Simulation summary

Q: What does LC-ωPBE-D3(BJ)/SMD//B3LYP-D4 with no outer waters give for the aqueous conversion of [Sr(SO4)(OH)(H2O)5]⁻ (capped trigonal prismatic, singlet, ligand bound by 1 sulfuryl O) to [Sr(SO4)(OH)(H2O)3]⁻ (trigonal prismatic, singlet, ligand bound by 2 sulfuryl O) (balanced by liquid water; ligand, in any protonation state: sulfate) (remark: not checked against measurements)?
A: The standard Gibbs energy change at 25 °C is 1.4 kJ/mol.

Task: estimate the LC-ωPBE-D3(BJ)/SMD//B3LYP-D4 with no outer waters result for the aqueous conversion of [Mg(H3SiO4)(OH)(H2O)4] (octahedral, singlet, ligand bound by 1 O, protonated at O ×3) to [Mg(H3SiO4)(OH)(H2O)3] (trigonal bipyramidal, singlet, ligand bound by 1 O, protonated at O ×3) (balanced by liquid water; ligand, in any protonation state: silicate) (remark: not checked against measurements).
Answer: standard Gibbs energy change at 25 °C -0.8 kJ/mol

Q: What does LC-ωPBE-D3(BJ)/SMD//B3LYP-D4 with no outer waters give for the aqueous conversion of [Zn(C3H4N2)2(OH)(H2O)2]⁺ (trigonal bipyramidal, singlet, ligand bound by 2 ring N, protonated at ring N ×2) to [Zn(C3H4N2)2(OH)(H2O)]⁺ (tetrahedral, singlet, ligand bound by 2 ring N, protonated at ring N ×2) (balanced by liquid water; ligand, in any protonation state: pyrazole) (remark: not checked against measurements)?
A: The standard Gibbs energy change at 25 °C is -12.4 kJ/mol.

Task: estimate the LC-ωPBE-D3(BJ)/SMD//B3LYP-D4 with no outer waters result for the aqueous conversion of [Mn(C2H3O2)(OH)(H2O)4] (distorted octahedral, sextet, ligand bound by 1 carboxyl O) to [Mn(C2H3O2)(OH)(H2O)2] (trigonal bipyramidal, sextet, ligand bound by 2 carboxyl O) (balanced by liquid water; ligand, in any protonation state: acetate) (remark: not checked against measurements).
Answer: standard Gibbs energy change at 25 °C -18.1 kJ/mol

Task: estimate the PBE0-D3(BJ)/SMD//B3LYP-D4 with no outer waters result for the aqueous conversion of [CeF2(H2O)7]²⁺ (tricapped trigonal prismatic, singlet) to [CeF2(H2O)6]²⁺ (dodecahedral, singlet) (balanced by liquid water) (remark: not checked against measurements).
Answer: standard Gibbs energy change at 25 °C -25.8 kJ/mol

Task: estimate the PBE0-D3(BJ)/SMD//B3LYP-D4 with no outer waters result for the aqueous conversion of [VO(H2PO4)(H2O)4]⁺ (distorted octahedral, doublet, ligand bound by 1 phosphoryl O, protonated at phosphoryl O ×2) to [VO(H2PO4)(H2O)3]⁺ (square pyramidal, doublet, ligand bound by 1 phosphoryl O, protonated at phosphoryl O ×2) (balanced by liquid water; ligand, in any protonation state: phosphate) (remark: not checked against measurements).
Answer: standard Gibbs energy change at 25 °C 2.8 kJ/mol

Task: estimate the LC-ωPBE-D3(BJ)/SMD//B3LYP-D4 with no outer waters result for the aqueous conversion of [Pt(C2H6NO)(H2O)2]⁺ (square planar, singlet, ligand bound by 1 alcohol O and 1 amine N) to [Pt(C2H7NO)(OH)(H2O)2]⁺ (square planar, singlet, ligand bound by 1 amine N, protonated at alcohol O) (balanced by liquid water; ligand, in any protonation state: ethanolamine) (remark: not checked against measurements).
Answer: standard Gibbs energy change at 25 °C 14.4 kJ/mol

Task: estimate the ωB97M-V/SMD//B3LYP-D4 with no outer waters result for the aqueous conversion of [Hg(C2H7NO)2]²⁺ (roughly seesaw, singlet, ligand bound by 2 alcohol OH and 2 amine N, protonated at coordinated alcohol O ×2) to [Hg(C2H7NO)2(H2O)2]²⁺ (seesaw, singlet, ligand bound by 2 amine N, protonated at alcohol O ×2) (balanced by liquid water; ligand, in any protonation state: ethanolamine) (remark: not checked against measurements).
Answer: standard Gibbs energy change at 25 °C 28.0 kJ/mol

Q: What does LC-ωPBE-D3(BJ)/SMD//B3LYP-D4 with no outer waters give for the aqueous conversion of [Mn(HNO3)(OH)(H2O)4]²⁺ (octahedral, quintet, ligand bound by 1 O, protonated at O) to [Mn(NO3)(H2O)5]²⁺ (octahedral, quintet, ligand bound by 1 O) (balanced by liquid water; ligand, in any protonation state: nitrate) (remark: not checked against measurements)?
A: The standard Gibbs energy change at 25 °C is -6.7 kJ/mol.

Q: What does PBE0-D3(BJ)/SMD//B3LYP-D4 with no outer waters give for the aqueous conversion of [As(C4H2O6)(OH)3]²⁻ (octahedral, singlet, ligand bound by 2 alcohol O and 1 carboxyl O) to [AsO(C4H3O6)(OH)2]²⁻ (trigonal bipyramidal, singlet, ligand bound by 1 alcohol O and 1 carboxyl O, protonated at alcohol O) (balanced by liquid water; ligand, in any protonation state: L-tartrate) (remark: not checked against measurements)?
A: The standard Gibbs energy change at 25 °C is 8.8 kJ/mol.

Task: estimate the r²SCAN-D4/SMD//B3LYP-D4 with no outer waters result for the aqueous conversion of [Ce(C2H5NO2)2(OH)2(H2O)4]²⁺ (dodecahedral, singlet, ligand bound by 2 carboxyl O, protonated at amine N ×2) to [CeO(C2H5NO2)2(H2O)3]²⁺ (octahedral, singlet, ligand bound by 2 carboxyl O, protonated at amine N ×2) (balanced by liquid water; ligand, in any protonation state: glycinate) (remark: not checked against measurements).
Answer: standard Gibbs energy change at 25 °C 29.7 kJ/mol

Q: What does ωB97M-V/SMD//B3LYP-D4 with no outer waters give for the aqueous conversion of [Cr(C2H8NO)(OH)(H2O)4]³⁺ (octahedral, quartet, ligand bound by 1 alcohol OH, protonated at amine N and coordinated alcohol O) to [Cr(C2H7NO)(H2O)4]³⁺ (octahedral, quartet, ligand bound by 1 alcohol OH and 1 amine N, protonated at coordinated alcohol O) (balanced by liquid water; ligand, in any protonation state: ethanolamine) (remark: not checked against measurements)?
A: The standard Gibbs energy change at 25 °C is -0.5 kJ/mol.

Task: estimate the r²SCAN-D4/SMD//B3LYP-D4 with no outer waters result for the aqueous conversion of [BaCl(H2O)7]⁺ (distorted dodecahedral, singlet) to [BaCl(H2O)6]⁺ (pentagonal bipyramidal, singlet) (balanced by liquid water) (remark: not checked against measurements).
Answer: standard Gibbs energy change at 25 °C 8.6 kJ/mol

Task: estimate the ωB97M-V/SMD//B3LYP-D4 with 12 explicit outer waters and a learned potential's vibrations result for the aqueous conversion of [Fe(NH3)4(H2O)2]³⁺ (octahedral, sextet) to [Fe(NH3)4(H2O)2]³⁺ (octahedral, doublet) (remark: not checked against measurements; unsure by about 10 kJ/mol).
Answer: standard Gibbs energy change at 25 °C 9.0 kJ/mol

Q: What does PBE0-D3(BJ)/SMD//B3LYP-D4 with no outer waters give for the aqueous conversion of [Pt(C2H7NO)2]²⁺ (square planar, singlet, ligand bound by 2 alcohol OH and 2 amine N, protonated at coordinated alcohol O ×2) to [Pt(C2H7NO)2(H2O)]²⁺ (square planar, singlet, ligand bound by 1 alcohol OH and 2 amine N, protonated at alcohol O and coordinated alcohol O) (balanced by liquid water; ligand, in any protonation state: ethanolamine) (remark: not checked against measurements)?
A: The standard Gibbs energy change at 25 °C is 5.3 kJ/mol.

Q: What does ωB97M-V/SMD//B3LYP-D4 with no outer waters give for the aqueous conversion of [Hf(C6H4O2)(OH)(H2O)4]⁺ (pentagonal bipyramidal, singlet, ligand bound by 2 phenolic O) to [Hf(C6H4O2)(OH)(H2O)5]⁺ (dodecahedral, singlet, ligand bound by 2 phenolic O) (balanced by liquid water; ligand, in any protonation state: catecholate) (remark: not checked against measurements)?
A: The standard Gibbs energy change at 25 °C is 24.9 kJ/mol.

Task: estimate the r²SCAN-D4/SMD//B3LYP-D4 with no outer waters result for the aqueous conversion of [TiF2(OH)3(H2O)]²⁻ (octahedral, doublet) to [TiF2(OH)3]²⁻ (trigonal bipyramidal, doublet) (balanced by liquid water) (remark: not checked against measurements).
Answer: standard Gibbs energy change at 25 °C -18.8 kJ/mol

Task: estimate the r²SCAN-D4/SMD//B3LYP-D4 with no outer waters result for the aqueous conversion of [Cu(H2PO4)2(H2O)]⁻ (trigonal planar, singlet, ligand bound by 2 phosphoryl O, protonated at phosphoryl O ×4) to [Cu(H2PO4)2]⁻ (linear, singlet, ligand bound by 2 phosphoryl O, protonated at phosphoryl O ×4) (balanced by liquid water; ligand, in any protonation state: phosphate) (remark: not checked against measurements).
Answer: standard Gibbs energy change at 25 °C 7.0 kJ/mol

Q: What does LC-ωPBE-D3(BJ)/SMD//B3LYP-D4 with no outer waters give for the aqueous conversion of [Ge(C2H4O2)(OH)3]⁻ (trigonal bipyramidal, singlet, ligand bound by 2 alcohol O) to [Ge(C2H5O2)(OH)4]⁻ (trigonal bipyramidal, singlet, ligand bound by 1 alcohol O, protonated at alcohol O) (balanced by liquid water; ligand, in any protonation state: ethylene glycol) (remark: not checked against measurements)?
A: The standard Gibbs energy change at 25 °C is 29.7 kJ/mol.

Q: What does LC-ωPBE-D3(BJ)/SMD//B3LYP-D4 with no outer waters give for the aqueous conversion of [Sb(H3SiO4)2(OH)(H2O)] (seesaw, singlet, ligand bound by 2 O, protonated at O ×6) to [Sb(H3SiO4)2(OH)(H2O)2] (square pyramidal, singlet, ligand bound by 2 O, protonated at O ×6) (balanced by liquid water; ligand, in any protonation state: silicate) (remark: not checked against measurements)?
A: The standard Gibbs energy change at 25 °C is 18.4 kJ/mol.

Task: estimate the PBE0-D3(BJ)/SMD//B3LYP-D4 with no outer waters result for the aqueous conversion of [Ge(C4H3O5)(OH)3]²⁻ (trigonal bipyramidal, singlet, ligand bound by 1 alcohol O and 1 carboxyl O) to [Ge(C4H3O5)(OH)3(H2O)]²⁻ (octahedral, singlet, ligand bound by 1 alcohol O and 1 carboxyl O) (balanced by liquid water; ligand, in any protonation state: L-malate) (remark: not checked against measurements).
Answer: standard Gibbs energy change at 25 °C 26.4 kJ/mol

Task: estimate the PBE0-D3(BJ)/SMD//B3LYP-D4 with no outer waters result for the aqueous conversion of [Nb(O2)3(H2O)2]⁻ (roughly dodecahedral, singlet, ligand bound by 6 O) to [Nb(HO2)(O2)2(OH)]⁻ (pentagonal pyramidal, singlet, ligand bound by 5 O, protonated at O) (balanced by liquid water; ligand, in any protonation state: peroxide) (remark: not checked against measurements).
Answer: standard Gibbs energy change at 25 °C -0.1 kJ/mol

Task: estimate the r²SCAN-D4/SMD//B3LYP-D4 with no outer waters result for the aqueous conversion of [Ge(C2H5NO2)(OH)(H2O)]⁺ (trigonal pyramidal, singlet, ligand bound by 1 carboxyl O, protonated at amine N) to [Ge(C2H4NO2)(H2O)2]⁺ (seesaw, singlet, ligand bound by 1 amine N and 1 carboxyl O) (balanced by liquid water; ligand, in any protonation state: glycinate) (remark: not checked against measurements).
Answer: standard Gibbs energy change at 25 °C 13.0 kJ/mol

Q: What does ωB97M-V/SMD//B3LYP-D4 with 12 explicit outer waters and a learned potential's vibrations give for the aqueous conversion of [Rh(C2H7NO)(H2O)4]³⁺ (octahedral, singlet, ligand bound by 1 alcohol OH and 1 amine N, protonated at coordinated alcohol O) to [Rh(C2H7NO)(H2O)5]³⁺ (octahedral, singlet, ligand bound by 1 amine N, protonated at alcohol O) (balanced by liquid water; ligand, in any protonation state: ethanolamine) (remark: not checked against measurements; unsure by about 10 kJ/mol)?
A: The standard Gibbs energy change at 25 °C is 24.0 kJ/mol.